| crystal | space group | case | theory | remark | result |
|---|---|---|---|---|---|
| La2MgPdO6 | #14 | holes | HSE06+SOC | - | maximum PF/τ at 300 K 12 ×10¹⁰ W/(m K² s); maximum PF/τ at 600 K 18 ×10¹⁰ W/(m K² s); maximum PF/τ at 900 K 18 ×10¹⁰ W/(m K² s) |
| boron subarsenide (B6As) | #166 | holes | HSE06+SOC | - | maximum PF/τ at 300 K 35 ×10¹⁰ W/(m K² s); maximum PF/τ at 600 K 89 ×10¹⁰ W/(m K² s); maximum PF/τ at 900 K 130 ×10¹⁰ W/(m K² s) |
| Ge3SeS2 | #11 | CB electrons | r2SCAN+SOC | The undoped crystal's own electrons and holes change the coefficient by 10 μV/K or more up to 10¹⁹ per cm³ at 900 K, and the second set's often at heavier doping and lower temperature too. Those values hang on the gap, and on giving electrons and holes the same relaxation time. r2SCAN usually makes a gap too narrow. HSE06 gives these bands a gap of 0.88 eV | maximum power factor divided by relaxation time at 300 K with a Seebeck coefficient magnitude of at least 100 μV/K 5.5 ×10¹⁰ W/(m K² s) |
| CaAl2Ge2 | #164 | holes | r2SCAN+SOC | The undoped crystal's own electrons and holes change the coefficient by 10 μV/K or more up to 10²⁰ per cm³ at 300 K, up to 10²⁰ at 600 K and up to 10²⁰ at 900 K, and the second set's often at heavier doping and lower temperature too. Those values, of which some even have their sign reversed, hang on the overlap, and on giving electrons and holes the same relaxation time. r2SCAN can close a real gap. HSE06 gives these bands no gap | maximum PF/τ at 300 K 5.0 ×10¹⁰ W/(m K² s); maximum PF/τ at 600 K 15 ×10¹⁰ W/(m K² s); maximum PF/τ at 900 K 27 ×10¹⁰ W/(m K² s) |